DFT results

When MoSi2-type Ti2Pd [I4/mmm] is calculated with HSEsol, the near-Fermi-level density of states (DOS, window half-width ≈ 0.4 eV) is 0.487 states/eV per atom.
When the neutral point defect Sb_Cu in YCu₂Sb₂S₂O₄ [No. 139] (44-atom supercell) is calculated with HISS, the near-Fermi-level density of states (DOS, window half-width ≈ 0.4 eV) is 0.153 states/eV per atom.